Crystal	Symmetry	Case	Theory	Result
orthorhombic TiMoN(110)	Imma, #74	7.4 Å thick film	PBEsol	average nearest-neighbor distance ⟨dNN⟩ 1.980 Å; vertical distance between the film's topmost and bottommost nuclei 5.995 Å; shortest nearest-neighbor distance 1.854 Å
rhombohedral InScO3(11-20)	R3c, #161	8.1 Å thick film	PBEsol	average nearest-neighbor distance ⟨dNN⟩ 2.040 Å; vertical distance between the film's topmost and bottommost nuclei 7.302 Å; shortest nearest-neighbor distance 1.907 Å
monoclinic ordered MoS1.5Se0.5	P21/m, #11	atomically thin sheet, N = 3 layers	rev-vdW-DF2	average nearest-neighbor distance ⟨dNN⟩ 2.428 Å; thickness d from the bottommost to the topmost atom 15.89 Å; mean interlayer distance 6.299 Å
Ta2WSi6	-	(001) film, about 13 Å thick ({0001} on the underlying hexagonal axes), with V for the outermost Ta	PBE	average nearest-neighbor distance ⟨dNN⟩ 2.521 Å; thickness d from the bottommost to the topmost atom 11.00 Å; nearest-neighbour distance from a substitution site to the rest of the slab 2.418 Å
Sn3SeTe2	P-3m1	(11-20) surface, 4.4 Å film	PBEsol	average nearest-neighbor distance ⟨dNN⟩ 2.830 Å; vertical distance between the film's topmost and bottommost nuclei 2.094 Å; shortest nearest-neighbor distance 2.734 Å
trigonal TaGeSi(0001)	P3212, #153	6.7 Å thick film	PBE	average nearest-neighbor distance ⟨dNN⟩ 2.634 Å; vertical distance between the film's topmost and bottommost nuclei 4.835 Å; shortest nearest-neighbor distance 2.547 Å
InGaS2	R3m	sheet, 1 layer	PBE+D3(BJ)	average nearest-neighbor distance ⟨dNN⟩ 2.447 Å; thickness d from the bottommost to the topmost atom 4.951 Å; unit cell dimension a 3.725 Å
monoclinic Co3Al4(110)	C2/m, #12	10.9 Å thick film	PBEsol	average nearest-neighbor distance ⟨dNN⟩ 2.323 Å; vertical distance between the film's topmost and bottommost nuclei 8.883 Å; shortest nearest-neighbor distance 2.205 Å
orthorhombic WAl2(100)	Cmmm, #65	3.7 Å thick film	LDA	average nearest-neighbor distance ⟨dNN⟩ 2.596 Å; vertical distance between the film's topmost and bottommost nuclei 2.422 Å; shortest nearest-neighbor distance 2.455 Å
NiAl3	C2/m	(010) surface, 8.3 Å film	PBEsol	average nearest-neighbor distance ⟨dNN⟩ 2.531 Å; vertical distance between the film's topmost and bottommost nuclei 7.191 Å; shortest nearest-neighbor distance 2.400 Å
orthorhombic HfTaSi(110)	Fmmm, #69	8.9 Å thick film	PBE	average nearest-neighbor distance ⟨dNN⟩ 2.654 Å; vertical distance between the film's topmost and bottommost nuclei 7.674 Å; shortest nearest-neighbor distance 2.543 Å
orthorhombic TaVO5(100)	Pmn21, #31	7.5 Å thick film	PBE	average nearest-neighbor distance ⟨dNN⟩ 1.754 Å; vertical distance between the film's topmost and bottommost nuclei 6.343 Å; shortest nearest-neighbor distance 1.606 Å
zinc silicate phase II(110)	-	5.0 Å thick film	PBEsol	average nearest-neighbor distance ⟨dNN⟩ 1.704 Å; vertical distance between the film's topmost and bottommost nuclei 4.399 Å; shortest nearest-neighbor distance 1.594 Å
monoclinic PdTa2S4Se2	Cm, #8	atomically thin sheet, 1L	PBE+D3(BJ)	average nearest-neighbor distance ⟨dNN⟩ 2.435 Å; thickness d from the bottommost to the topmost atom 3.844 Å; unit cell dimension a 3.280 Å; b 18.33 Å
monoclinic In3Se2S	Cm, #8	atomically thin sheet, 1L	r²SCAN+D3(BJ)	average nearest-neighbor distance ⟨dNN⟩ 2.594 Å; thickness d from the bottommost to the topmost atom 5.404 Å; unit cell dimension a 3.968 Å; b 20.58 Å
monoclinic Zr2PtNi(010)	P21/m, #11	6.3 Å thick film	PBE	average nearest-neighbor distance ⟨dNN⟩ 2.629 Å; vertical distance between the film's topmost and bottommost nuclei 4.349 Å; shortest nearest-neighbor distance 2.570 Å
CrMnAs2	-	(010) slab, slab thickness of about 12 Å, indexed in the ordered cell, Cr atoms nearest the surface replaced with V	PBEsol	average nearest-neighbor distance ⟨dNN⟩ 2.352 Å; thickness d from the bottommost to the topmost atom 11.30 Å; nearest-neighbour distance from a substitution site to the rest of the slab 2.325 Å
trigonal platinum(IV) sulfide	P-3m1, #164	atomically thin sheet, N = 4 layers	PBE+D3(BJ)	average nearest-neighbor distance ⟨dNN⟩ 2.390 Å; thickness d from the bottommost to the topmost atom 16.62 Å; mean interlayer distance 4.724 Å
fct CoPt(110)	-	9.4 Å thick film	PBEsol	average nearest-neighbor distance ⟨dNN⟩ 2.574 Å; vertical distance between the film's topmost and bottommost nuclei 7.489 Å; shortest nearest-neighbor distance 2.550 Å
hexagonal lithium iodide(10-10)	P63mc, #186	7.9 Å thick film	PBE	average nearest-neighbor distance ⟨dNN⟩ 2.691 Å; vertical distance between the film's topmost and bottommost nuclei 5.594 Å; shortest nearest-neighbor distance 2.650 Å
LaOBiSeS	-	sheet	PBE	average nearest-neighbor distance ⟨dNN⟩ 2.556 Å; thickness d from the bottommost to the topmost atom 11.58 Å; unit cell dimension a 4.104 Å; average S nearest-neighbor distance 2.515 Å; average Se nearest-neighbor distance 2.962 Å
rutile GeO2	P42/mnm	(001) surface, 4.3 Å film	PBEsol	average nearest-neighbor distance ⟨dNN⟩ 1.781 Å; vertical distance between the film's topmost and bottommost nuclei 3.218 Å; shortest nearest-neighbor distance 1.761 Å
W	Im-3m	(111) surface, 10.1 Å film	PBE	average nearest-neighbor distance ⟨dNN⟩ 2.611 Å; vertical distance between the film's topmost and bottommost nuclei 8.633 Å; shortest nearest-neighbor distance 2.493 Å
orthorhombic ordered W0.75Mo0.25Si2(010)	Cmmm, #65	11.8 Å thick film	PBE	average nearest-neighbor distance ⟨dNN⟩ 2.571 Å; vertical distance between the film's topmost and bottommost nuclei 10.34 Å; shortest nearest-neighbor distance 2.525 Å